* amorphous InZnO_x (In/Zn = 1/2), Zn atom (bonded to 4 O; 3.43 Å from the defect) at an O vacancy (charge 0; the missing O was bonded to 4 Zn; nearest metals Zn at 1.6 Å, Zn at 1.7 Å, Zn at 1.8 Å, Zn at 2.4 Å and Zn at 3.4 Å): HSE06 on r2SCAN geometries (remark: such values missed their lab check; a learned potential made the glass) quadrupole coupling C_Q of ⁶⁷Zn -25.0 MHz
* amorphous InGaO_x (In/Ga = 1/1), O atom (bonded to 1 In and 2 Ga; 2.66 Å from the defect) at an O vacancy (charge 0; the missing O was bonded to 2 In and 2 Ga; nearest metals Ga at 1.3 Å, In at 1.9 Å, In at 2.2 Å, Ga at 2.6 Å and Ga at 3.6 Å): r2SCAN (remark: such values missed their lab check; a learned potential made the glass) quadrupole coupling C_Q of ¹⁷O 5.49 MHz, field-gradient asymmetry η 0.45
* CoCl2(10-14) with one added CoCl2 unit, reaction Co* + 2 Cl* + HCOOH(g) → CoCl(HCOO)(g) + HCl(g) at the added Co atom (originally bonded to 4 Cl), 1.49 nm² cell: HSE06-D3(BJ)//r2SCAN+rVV10 (remark: r2SCAN+rVV10 missed its lab check on which materials etch) overall reaction energy per atom removed 1.67 eV
* rutile GeO2, mercury replacing germanium, charge 0, spin 1, about D2h symmetry, nucleus: Ge with 6 O at 1.84 to 1.91 Å, 3.49 Å from the atom with the most spin, mean of 4 alike: HSE06 quadrupole coupling eQVzz/h of ⁷³Ge 25.8 MHz, field-gradient asymmetry η 0.39, net spin on the atom (in its Voronoi cell) 0.001 electrons, net s spin on the atom (in its PAW sphere) -0.001 electrons, net d spin on the atom (in its PAW sphere) 0.002 electrons
* amorphous In-Ga-Zn-O (In:Ga:Zn = 1:3:2), Ga atom (neighbours O at 1.80, 1.81, 1.85 and 1.91 Å; nearest metal Ga at 2.85 Å; 2.44 Å from the defect) at interstitial H (charge +1; as a hydroxyl; nearest metals Ga at 2.4 Å, Ga at 2.5 Å, Ga at 2.5 Å, Zn at 2.6 Å and In at 3.1 Å): HSE06 on r2SCAN geometries (remark: such values missed their lab check; a learned potential made the glass) quadrupole coupling C_Q of ⁷¹Ga -23.7 MHz, field-gradient asymmetry η 0.78
* zinc-blende GaP, technetium replacing gallium, charge -1, spin 1/2, about C3v symmetry, nucleus: P with 4 Ga at 2.35 to 2.36 Å, 5.88 Å from the atom with the most spin, mean of 3 alike: PBEsol on HSE06 geometries (remark: the isotropic part lacks core polarization; in a test radical the isotropic part was over 25% off the all-electron value) isotropic ³¹P hyperfine coupling a 66.7 MHz, axial ³¹P hyperfine coupling b (A∥ = a + 2b) 2.44 MHz
* amorphous SiO2 with 4.1 OH per nm², band of the Si-O stretch of OH bonded to Hf and Si (one mode per cell) at the reacting site after the step O-H* + (O)2Hf(NEtMe)2* → (O)3Hf(NEtMe)* + HNEtMe (earlier: Hf(NEtMe)4 binds at O-H and loses NEtMe as HNEtMe, then the grafted group loses NEtMe as HNEtMe to another O-H), 1.5 nm² cell: r2SCAN+rVV10 (remark: not checked against measurements; one small patch, and a learned potential made the glass; the product may have lower forms) infrared intensity (per cell, field normal to the surface) 4.4 km/mol
* amorphous In-Ga-Zn-O (In:Ga:Zn = 4:1:1), In atom (bonded to 6 O; 2.76 Å from the defect) at interstitial H (charge -1; as H on metal; nearest metals Ga at 1.6 Å, In at 2.8 Å, In at 3.1 Å, In at 3.3 Å and Ga at 3.3 Å): LAK on r2SCAN geometries (remark: such values missed their lab check, which had only other elements; a learned potential made the glass; usually not the lowest form at this charge) quadrupole coupling C_Q of ¹¹⁵In 168 MHz
* NH2/NH-terminated β-Si3N4(0001) (6.0 NH2 nm⁻², 6.0 NH nm⁻²), reaction N-H* + Ni(acac)2 → N-Ni(acac)* + Hacac (first ligand exchange), surface cell area 1.50 nm²: transition-state theory on HSE06-D3(BJ)//r2SCAN+rVV10 (remark: r2SCAN+rVV10 missed its lab check on barriers; a spin crossing wasn't calculated; the products lie above the transition state) log10 of the rate constant of crossing the barrier in s⁻¹ (from the adsorbed state, 100 °C) -11.9, log10 of the rate constant of crossing the barrier in s⁻¹ (from the adsorbed state, 200 °C) -6.6, log10 of the rate constant of crossing the barrier in s⁻¹ (from the adsorbed state, 300 °C) -3.2, log10 of the rate constant of crossing the barrier in s⁻¹ (from the adsorbed state, 400 °C) -0.8
* bismuth interstitial in amorphous Ru70Ta30, largest interstitial voids as initial sites, relaxed, arithmetic mean over sites: RPBE on r2SCAN geometries (remark: not checked against measurements; a learned potential made the glass) solution energy (against bulk Bi) 1.76 eV, solution energy at the easiest hop's saddle (against bulk Bi) 3.31 eV
* tetragonal HfSiO4 (space group I41/amd), interstitial hydrogen atom complexed with aluminum replacing silicon, charge +1, spin 1/2, about C1 symmetry, nucleus: O with 1 Si at 1.64 Å and 2 Hf at 2.17 to 2.31 Å, 2.77 Å from the atom with the most spin: PBEsol on HSE06 geometries isotropic ¹⁷O hyperfine coupling a -2.80 MHz, axial ¹⁷O hyperfine coupling b (A∥ = a + 2b) -5.26 MHz, quadrupole coupling eQVzz/h of ¹⁷O -2.16 MHz, net spin on the atom (in its Voronoi cell) 0.032 electrons
* interstitial C near the interface of SiO2 on the polar faces of 4H-SiC (model 3), 0.6 Å into the amorphous SiO2 from interface 2, the C face, (000-1), of 4H-SiC against SiO2, bonded to 1 C + 1 O at charge +2, bonded to 1 C + 1 H + 1 O + 1 Si at charge -2: TASK (remark: one site in one model; one charge is only metastable; includes a wider rearrangement of the stack; the defect moves or rebonds away from this site; the same calculation in HSE06 missed its lab check) transition level above valence band of 4H-SiC (0/-2) 3.14 eV
* amorphous In-Ga-Zn-O (In:Ga:Zn = 3:2:1), In atom (neighbours O at 2.09, 2.12, 2.21, 2.33 and 2.45 Å; H at 1.85 Å; nearest metal Zn at 3.10 Å; 1.85 Å from the defect) at interstitial H (charge -1; as H on metal; nearest metals In at 1.9 Å, In at 1.9 Å, Zn at 2.3 Å, In at 2.7 Å and Ga at 3.3 Å): r2SCAN (remark: not checked against measurements; a learned potential made the glass; usually not the lowest form at this charge; without the cell's charged background, about 0.2 eV higher per unit of positive charge; with the core hole its sign may differ) initial-state In 1s binding-energy shift (relative to its element's mean in the defect-free film) 0.49 eV, initial-state In 1s binding-energy shift (relative to the same atom without the defect) 0.37 eV
* c-Si, interstitial silicon complexed with a substitutional boron dopant, spin magnetic moments of 1 and 0 μB in charge states 0 and -1, respectively: HSE06 + one-dimensional multiphonon theory (remark: one charge is never the lowest (negative U); from an extrapolated curve; such values missed their lab check badly, and real capture can be far faster) direct multiphonon capture cross-section at 300 K (electron capture at charge 0) 1.7e-14 cm², direct multiphonon capture cross-section at 150 K (electron capture at charge 0) 2.1e-14 cm², direct multiphonon capture cross-section at 450 K (electron capture at charge 0) 1.4e-14 cm², direct multiphonon capture coefficient at 300 K (electron capture at charge 0) 3.5e-07 cm³/s, activation energy of the capture cross-section near 300 K (electron capture at charge 0) -0.01 eV
* F on O's site in amorphous In-Ga-Zn oxide (In:Ga:Zn = 2:3:1), at an O site originally bonded to Ga at 1.88 Å, Ga at 2.02 Å, Zn at 2.12 Å, In at 2.22 Å: HSE06 (relaxed in HSE06) (remark: a learned potential made the glass; not checked against measurements; one site in one model; one of its charges may have a lower form; includes a lasting rearrangement of the glass) transition level below conduction band (+1/-1) -0.96 eV
* wurtzite GaN (space group P63mc), Fe on Ga's site next to a vacancy of Ga, net spin 6 μB at charge -2 and 5 μB at charge -3, in a metastable form at charge -3: DD-r2SCAN + one-dimensional multiphonon theory with HSE06 coupling (remark: the spin is unsure; such values missed their lab check badly, and real capture can be far faster) direct multiphonon capture cross-section at 300 K (electron capture at charge -2) 1e-20 cm²